orthorhombic La2Pt3InGa4 (C222, no. 21), point defect Pb_Ga (site 1 of 3), substituted fraction x = 1/12
functional: r²SCAN+rVV10
D(E) averaged from about 0.4 eV below to about 0.4 eV above EF: 0.489 states/eV per atom

cubic PdNi4In (F-43m, no. 216), point defect Pb_In, substituted fraction x = 1/4
functional: r²SCAN+SOC
remark: doubtful
ΔE_sub: 1.30 eV